gaseous TaF5(py), name: pentafluoro(pyridine)tantalum
functional: G0W0@ωB97X-D3(BJ)//ωB97X-D3(BJ)
remark: not checked against measurements
EB of occupied level 13 (numbered from the HOMO, degenerate levels grouped): 16.6 eV
EB of occupied level 14 (numbered from the HOMO, degenerate levels grouped): 17.0 eV
EB of occupied level 15 (numbered from the HOMO, degenerate levels grouped): 17.3 eV
EB of occupied level 16 (numbered from the HOMO, degenerate levels grouped): 17.5 eV
EB of occupied level 17 (numbered from the HOMO, degenerate levels grouped): 19.1 eV
EB of occupied level 18 (numbered from the HOMO, degenerate levels grouped): 21.8 eV

gaseous PdCp(allyl), name: (allyl)(cyclopentadienyl)palladium
functional: G0W0@ωB97X-D3(BJ)//ωB97X-D3(BJ)
remark: not checked against measurements
EB of occupied level 13 (numbered from the HOMO, degenerate levels grouped): 14.0 eV
EB of occupied level 14 (numbered from the HOMO, degenerate levels grouped): 14.9 eV
EB of occupied level 15 (numbered from the HOMO, degenerate levels grouped): 16.5 eV
EB of occupied level 16 (numbered from the HOMO, degenerate levels grouped): 17.2 eV
EB of occupied level 17 (numbered from the HOMO, degenerate levels grouped): 17.6 eV
EB of occupied level 18 (numbered from the HOMO, degenerate levels grouped): 18.8 eV

gaseous WCpH2, name: (cyclopentadienyl)dihydridotungsten
functional: G0W0@ωB97X-D3(BJ)//ωB97X-D3(BJ)
remark: not checked against measurements; a ground state's spin is unsure
EB of occupied level 13 (numbered from the HOMO, degenerate levels grouped): 14.6 eV
EB of occupied level 14 (numbered from the HOMO, degenerate levels grouped): 14.7 eV
EB of occupied level 15 (numbered from the HOMO, degenerate levels grouped): 18.4 eV
EB of occupied level 16 (numbered from the HOMO, degenerate levels grouped): 18.8 eV
EB of occupied level 17 (numbered from the HOMO, degenerate levels grouped): 23.4 eV
EB of occupied level 18 (numbered from the HOMO, degenerate levels grouped): 27.9 eV

gaseous Fe(chd)(CO)2, name: dicarbonyl(1,3-cyclohexadiene)iron
functional: G0W0@ωB97X-D3(BJ)//ωB97X-D3(BJ)
remark: not checked against measurements; a ground state's spin is unsure
EB of occupied level 13 (numbered from the HOMO, degenerate levels grouped): 15.4 eV
EB of occupied level 14 (numbered from the HOMO, degenerate levels grouped): 15.6 eV
EB of occupied level 15 (numbered from the HOMO, degenerate levels grouped): 15.9 eV
EB of occupied level 16 (numbered from the HOMO, degenerate levels grouped): 16.5 eV
EB of occupied level 17 (numbered from the HOMO, degenerate levels grouped): 17.2 eV
EB of occupied level 18 (numbered from the HOMO, degenerate levels grouped): 18.4 eV